DFT results

compound, symmetry, system, experimental value, functional, remark, result
tetragonal γ-lithium aluminium oxide, -, -, "a = 5.169, c = 6.268 Å (γ), density = 2.55 g/cm³ (γ)", PBEsol, -, a 5.173 Å; lattice constant c 6.265 Å; mass density 2.611 g/cm^3; ⟨dNN⟩ 1.807 Å
hexagonal Rb4PCl, P-6m2, -, -, PBE+D3(BJ), doubtful: the gap is so narrow that the bands may be crossed or inverted, calculated Eg^dir 0.338 eV
orthorhombic sodium tantalum oxide (NaTa3O8), Pmmn, -2.4% uniaxial deformation along [010], -, PBEsol, -, longest Ta–neighbour distance in the first coordination sphere 2.021 Å; average strain perpendicular to the loading direction 0.765 %
cubic intermetallic Li2MgPb, Fm-3m, at the lattice parameters of Li2CdPb, -, PBEsol, -, DOS within ~0.2 eV of EF 0.246 states/eV per atom; Fermi-surface average of vF 8.536 10⁵ m/s; G_Hill 20.23 GPa; Hill Young's modulus EH 50.28 GPa; elastic modulus C11 41.26 GPa; elastic modulus C12 28.27 GPa